Formula	Space group	System	experimental value	Theory	Remark	Result
TiZrPb₂O₆	Pmm2	-	-	LDA	doubtful	conduction-band effective mass 0.86 m0
GaZn₂AgO₄	P2/m	6 GPa	-	HSE06@PBE	-	computed lowest direct band-gap energy E_dir 2.664 eV
TiHfPb₂O₆	I4mm	+2% (100) biaxial strain	-	RPBE	-	conduction-band effective mass 0.58 m0
HgCd₄Mg₃Te₈	Pm	-	-	GLLB-SC	-	directionally averaged hole effective mass (harmonic mean) 0.300 m0
GaInSSe	P-6m2	4 GPa	-	r2SCAN0	-	computed band gap E_g 2.45 eV
TiVGeSi₃	C2	-	-	PET-MAD-S 1.6 (machine-learned potential)	without LO-TO splitting	top zone-centre optical mode 436 1/cm
GeC7	P-43m	-	-	revPBE	-	directionally averaged hole effective mass (harmonic mean) 0.348 m0
NiCoSi₄	P4/mmm	+3% (001) biaxial strain	-	PBEsol	-	a-axis lattice constant 3.888 Å; unit cell dimension c 5.164 Å; density ρ 4.891 g/cm^3; mean nearest-neighbour distance 2.328 Å; shortest bond length from Ni to its first coordination sphere 2.343 Å; maximum distance from Ni to its first-shell neighbors 2.343 Å
Ti₂ZrPb₃O₉	Cmmm	2 GPa	-	r2SCAN	-	a-axis lattice constant 5.655 Å; b 16.94 Å; unit cell dimension c 4.018 Å; density ρ 8.217 g/cm^3; mean nearest-neighbour distance 2.086 Å; shortest bond length from O to its first coordination sphere 1.898 Å
In₂TlNaC₂	P-6m2	-	-	r2SCAN	-	N(E) within ~0.2 eV of E_F 0.237 states/eV per atom
Na₂AgN	P4/mmm	-	-	PBEsol	-	DOS at E_F 0.270 states/eV per atom; mean Fermi speed 2.398 10⁵ m/s; polycrystalline shear modulus in the Voigt-Reuss-Hill approximation 17.27 GPa; VRH Young's modulus 44.79 GPa; elastic stiffness constant C11 62.75 GPa; elastic stiffness constant C12 4.94 GPa
body-centered cubic Ta	-	2 GPa	Ta (Im-3m) at ambient pressure: density 16.6 g/cm³ (bulk); Ta (bcc, Im-3m) at ambient pressure: a = 3.298 Å (298 K, X-ray diffraction)	PBE	-	a-axis lattice constant 3.310 Å; density ρ 16.57 g/cm^3; mean nearest-neighbour distance 2.867 Å; mean distance between the tantalum site and the 8 closest atoms 2.867 Å